{"compound": "rutile TiO2 with 1 Mg for Ti and 1 O vacancy in 8 formula units", "system": "lowest arrangement found, stress-free, space group Cm, the ideal rutile cell's axes a ≤ b", "method": "PBEsol on r²SCAN+rVV10 geometries", "remark": "not checked against measurements", "average Born effective charge of Mg along the a axis [e]": 2.36, "mean magnesium dynamical effective charge along the b axis [e]": 2.36, "mean cc component of the Born effective charge tensor of Mg [e]": 2.37, "average Born effective charge of Ti along the a axis [e]": 5.50, "mean titanium dynamical effective charge along the b axis [e]": 5.50, "mean cc component of the Born effective charge tensor of Ti [e]": 6.42}